{"compound": "InSiS₃", "space_group": "C2/m, no. 12", "method": "rVV10", "K_0 [GPa]": 30}
{"compound": "In₄PAsSb₂", "space_group": "P-42m, no. 111", "method": "r²SCAN", "K_0 [GPa]": 52}
{"compound": "Ti₃NbC₂N₂", "space_group": "Cmmm, no. 65", "method": "PBEsol", "K_0 [GPa]": 296}
{"compound": "Au₂ZnSiS₂Se₂", "space_group": "C2, no. 5", "method": "MACE-MPA-0 (machine-learned potential)", "K_0 [GPa]": 45}
{"compound": "Ti2WIn", "space_group": "P4/mmm", "method": "PET-OMat-S (machine-learned potential)", "K_0 [GPa]": 131}
{"compound": "HgInSe", "space_group": "P-6m2", "method": "MACE-MPA-0 (machine-learned potential)", "K_0 [GPa]": 15}
{"compound": "Pb₆HgSe₇", "space_group": "I4/mmm, no. 139", "method": "SevenNet-0 (machine-learned potential)", "K_0 [GPa]": 39}
{"compound": "Ga₂AlPAs₂", "space_group": "Imm2, no. 44", "method": "PBEsol", "K_0 [GPa]": 75}
{"compound": "In₃GaAlSb₅", "space_group": "Cm, no. 8", "method": "PET-OMat-S+D3(BJ) (machine-learned potential)", "K_0 [GPa]": 45}
{"compound": "SrCa3Sn2O8", "space_group": "Pm", "method": "PBEsol", "K_0 [GPa]": 123}
{"compound": "Pd₆AgAu₃Sb₂", "space_group": "Cm, no. 8", "method": "PET-MAD-S 1.6 (machine-learned potential)", "K_0 [GPa]": 126}
{"compound": "HgMg₃S₃Se", "space_group": "R3m, no. 160", "method": "B3LYP", "K_0 [GPa]": 52}
{"compound": "HgB₂C₈N₈", "space_group": "P-3m1, no. 164", "method": "HSE06+D3(BJ)", "K_0 [GPa]": 17}
{"compound": "RuRhZnSn", "space_group": "F-43m", "method": "PBEsol", "remark": "doubtful: differences from other cells or methods may come from unequal k-meshes, smearings or other settings", "K_0 [GPa]": 203}
{"compound": "Zr₃Nb₃Ir₂", "space_group": "R32, no. 155", "method": "MACE-MPA-0 (machine-learned potential)", "K_0 [GPa]": 180}
{"compound": "SmGaSe₂", "space_group": "Pm, no. 6", "method": "MACE-MPA-0 (machine-learned potential)", "K_0 [GPa]": 62}
{"compound": "CuSn2", "space_group": "Fm-3m", "method": "PBEsol", "K_0 [GPa]": 75}
{"compound": "ZrTiCo₆Al₄", "space_group": "I4/mmm, no. 139", "method": "PET-OMat-S (machine-learned potential)", "K_0 [GPa]": 136}
{"compound": "HfSnZrSe5Te", "space_group": "Cm", "method": "rVV10", "K_0 [GPa]": 29}
{"compound": "Y₃CuAl₃Ge₂", "space_group": "P-62m, no. 189", "method": "PBEsol", "K_0 [GPa]": 90}
{"compound": "VAu", "space_group": "P4/mmm", "method": "PBEsol", "K_0 [GPa]": 202}
{"compound": "WFe4", "space_group": "I4/mmm", "method": "PET-OMat-S (machine-learned potential)", "K_0 [GPa]": 191}
{"compound": "NaBeBi", "space_group": "P63/mmc", "method": "PBEsol", "K_0 [GPa]": 32}
{"compound": "GaAl₂BSb₄", "space_group": "R3m, no. 160", "method": "PBEsol", "K_0 [GPa]": 59}